Computed values

## orthorhombic MnCs2H3F3 (space group Fmm2)
PBEsol results
mean distance from H to its nearest neighbour: 1.612 Å